First-principles data

1. MgInI3 [Pnma]: r2SCAN meta-GGA volumetric mass density 4.66 g/cm³, formation energy with respect to competing phases 14 meV per atom, cohesion energy 2.52 eV per atom
2. Be₂MgY₂Si₂O₁₀ [P2₁/c]: r2SCAN meta-GGA volumetric mass density 4.16 g/cm³, formation energy with respect to competing phases -18 meV per atom, cohesion energy 6.61 eV per atom
3. TaZrSr₂O₆ [P2₁/c]: r2SCAN meta-GGA volumetric mass density 6.69 g/cm³, formation energy with respect to competing phases 44 meV per atom, cohesion energy 6.78 eV per atom, density of states at the Fermi level 0.22 per eV per atom
4. GaAl2Sb3 [I-4m2]: r2SCAN meta-GGA volumetric mass density 4.62 g/cm³, formation energy with respect to competing phases 3 meV per atom, cohesion energy 3.20 eV per atom